[optB88-vdW] Zn5Sc3 [Cmmm, #65]: density of states within about 0.2 eV of the Fermi energy = 0.499 states/eV per atom
[r2SCAN] Mn2Co4SiGe [P4/mmm, #123]: density of states within about 0.2 eV of the Fermi energy = 0.289 states/eV per atom, spin polarization P close to the Fermi level = 91.77 %, maximum spin magnetic moment on a single atom = 3.291 μ_B